Simulation summary

cubic zirconium nitride (Fm$\bar{3}$m), in tension along [110], other stresses relaxed / r2SCAN meta-GGA (remark: not checked against measurements; approximate; only a few wavevectors were tested) / true stress at the first instability (by a soft phonon): 43.1 GPa / engineering tensile strain at the first instability: 20.7 %
orthorhombic phosphorus (Cmce), black-phosphorus-type structure, axes a < c < b, in tension along [100], other stresses relaxed / r2SCAN+rVV10 (remark: not checked against measurements; approximate; only a few wavevectors were tested) / true stress at the first instability (by a soft phonon): 19.1 GPa / engineering tensile strain at the first instability: 21.5 %